DFT results

At the CCSD(T)//ωB97X-D3(BJ) level, gaseous MoCl5 (name: molybdenum pentachloride) (remark: not checked against measurements) shows an adiabatic ionisation energy of 9.16 eV, a vertical electron affinity (VEA) of 3.80 eV, an adiabatic electron affinity of 4.20 eV and a VDE (anion) of 4.30 eV.

At the ωB97M-V//ωB97X-D3(BJ) level, gaseous GaFI2 (name: fluorodiiodogallium) (remark: not checked against measurements) shows an adiabatic ionisation energy of 9.89 eV and an adiabatic electron affinity of 2.06 eV.

According to ωB97M-V//ωB97X-D3(BJ), gaseous GaH2Br (name: bromodihydridogallium) (remark: not checked against measurements) has an adiabatic ionisation energy of 10.08 eV, a vertical electron affinity (VEA) of 0.22 eV, an adiabatic electron affinity of 0.80 eV and a VDE (anion) of 1.77 eV.

At the r2SCAN-D4//ωB97X-D3(BJ) level, gaseous SnCl3(NC4H8) (name: trichloro(pyrrolidino)tin) (remark: not checked against measurements; the ion is at best metastable) shows an adiabatic ionisation energy of 7.75 eV.

According to ωB97M-V//ωB97X-D3(BJ), gaseous C6H9 (SMILES [CH]1C=CCCC1) (remark: not checked against measurements) has an adiabatic ionisation energy of 6.89 eV.

At the PBE0-D3(BJ)//ωB97X-D3(BJ) level, gaseous Se(CF3)2 (name: bis(trifluoromethyl)selenium) (remark: not checked against measurements) shows an adiabatic ionisation energy of 9.97 eV, an adiabatic electron affinity of 0.82 eV and a VDE (anion) of 2.76 eV.

At the PBE0-D3(BJ)//ωB97X-D3(BJ) level, gaseous TiCl2Br (name: bromodichlorotitanium) (remark: not checked against measurements) shows an adiabatic ionisation energy of 8.87 eV, a vertical electron affinity (VEA) of 1.74 eV, an adiabatic electron affinity of 2.12 eV and a VDE (anion) of 2.57 eV.

At the ωB97M-V//ωB97X-D3(BJ) level, gaseous SnF4(NCMe) (name: (acetonitrile)tetrafluorotin) (remark: not checked against measurements) shows an adiabatic ionization energy (rearranged cation) of 10.94 eV, a vertical electron affinity (VEA) of 0.04 eV, an adiabatic electron affinity (anion is a weakly bound complex of fragments) of 2.28 eV and a vertical detachment energy (VDE) of the anion as a loosely bound fragment complex of 4.58 eV.

At the B2GP-PLYP-D3(BJ)//ωB97X-D3(BJ) level, gaseous GaH2Et (name: ethyldihydridogallium) (remark: not checked against measurements) shows an adiabatic ionisation energy of 8.72 eV, an adiabatic electron affinity of 0.08 eV and a VDE (anion) of 0.74 eV.

At the ωB97M-V//ωB97X-D3(BJ) level, gaseous CoI(CO)3 (name: tricarbonyliodocobalt) (remark: not checked against measurements; a ground state's spin is unsure) shows an adiabatic ionisation energy of 8.27 eV and an adiabatic electron affinity of 1.92 eV.

According to PBE0-D3(BJ)//ωB97X-D3(BJ), gaseous GaMe2(NHtBu) (name: (tert-butylamido)dimethylgallium) (remark: not checked against measurements) has an adiabatic ionisation energy of 7.48 eV.

According to CCSD(T)//ωB97X-D3(BJ), gaseous GaMe2(CF3) (name: dimethyl(trifluoromethyl)gallium) (remark: not checked against measurements) has an adiabatic ionisation energy of 9.15 eV, an adiabatic electron affinity of 0.64 eV and a VDE (anion) of 1.58 eV.

According to B2GP-PLYP-D3(BJ)//ωB97X-D3(BJ), gaseous RuBr3 (name: ruthenium tribromide) (remark: not checked against measurements; a ground state's spin is unsure) has an adiabatic ionisation energy of 8.83 eV.

According to ωB97M-V//ωB97X-D3(BJ), gaseous RhBr2 (name: rhodium dibromide) (remark: not checked against measurements; a ground state's spin is unsure) has an adiabatic ionisation energy of 9.69 eV.

At the r2SCAN-D4//ωB97X-D3(BJ) level, gaseous BF2I (name: difluoroiodoborane) shows an adiabatic ionisation energy of 10.13 eV.

At the ωB97M-V//ωB97X-D3(BJ) level, gaseous CH3C(O)CF2 (remark: not checked against measurements) shows an adiabatic ionisation energy of 8.66 eV.